DFT results

Y2MnPt3Al4 (P-4m2), neutral V_Pt (5-fold site), 30-atom supercell, referenced to the pure elements by HSE06 (remark: doubtful: it includes the strain energy of another functional's geometry) → E_f 3.30 eV
Pd5SnSe (P4/mmm), neutral Sn-on-Pd antisite (11-fold site), 28-atom cell, from the pure elements by r²SCAN+rVV10 → E_f 1.05 eV
CaAuZn2Ge (I4mm), neutral Ca_Au, 25-atom supercell, referenced to the pure elements by r2SCAN → E_f 2.15 eV
NaAgO (Cmme), neutral Ag interstitial, 24-atom cell, from the pure elements by LDA → E_f 2.95 eV
Ga3AlP2Sb2 (Pm), neutral Ga vacancy (site 1 of 3), 32-atom cell, from the pure elements by PBEsol → E_f 1.85 eV
Pb4SSe2Te (P-1), neutral Te_S, 32-atom supercell, referenced to the pure elements by PET-OMat-S (machine-learned potential) → E_f 0.30 eV
Cs2Rb2OBr2 (I4/mmm), neutral V_Br, 35-atom supercell, referenced to the pure elements by PBEsol → E_f 4.02 eV
SrAu6Ga4 (P-6m2), neutral Au vacancy (4-fold site), 33-atom cell, from the pure elements by HSE06 (remark: doubtful: it includes the strain energy of another functional's geometry) → E_f 0.88 eV
TeAsI (P21/m), neutral As vacancy, 24-atom cell, from the pure elements by r²SCAN+D3(BJ) → E_f 1.59 eV
Ca2Pt3Zn (R-3m), neutral N interstitial, 24-atom cell, from the pure elements by optB88-vdW (remark: doubtful: it includes the strain energy of another functional's geometry) → E_f 1.75 eV
Bi2Sb4Se4Te5 (P1), neutral Se_Sb (site 2 of 4), 30-atom supercell, referenced to the pure elements by rVV10 → E_f 1.19 eV
BaCaLa (P4/nmm), neutral V_La, 24-atom supercell, referenced to the pure elements by AM05 (remark: doubtful: it includes the strain energy of another functional's geometry) → E_f 2.70 eV
thorium disulphide (ThS2) (Fm-3m), neutral V_S, S-rich limit, 48-atom supercell by N12 → E_f 3.86 eV
Mg5HfAg4 (P4/mmm), neutral V_Mg (site 2 of 3), 40-atom supercell, referenced to the pure elements by BEEF-vdW (remark: doubtful: it includes the strain energy of another functional's geometry) → E_f 1.16 eV
La4Rh (I41/amd), neutral La_Rh, Rh-rich limit, 30-atom supercell by SCAN (remark: doubtful: it includes the strain energy of another functional's geometry) → E_f 3.97 eV
LaRh2NiGa4 (R-3m), neutral Ga vacancy (13-fold site), 32-atom cell, from the pure elements by r2SCAN (remark: doubtful) → E_f 1.70 eV